DFT-PBEsol run on Zn3STe2 in P63mc (remark: without LO-TO splitting) finished: highest optical phonon frequency at Γ = 320 cm⁻¹
DFT (r2SCAN) run on BaSr2ZrAl2O9 in P-3m1, +0.5% biaxial strain in the (0001) plane (remark: without LO-TO splitting) finished: highest optical phonon frequency at Γ = 767 cm⁻¹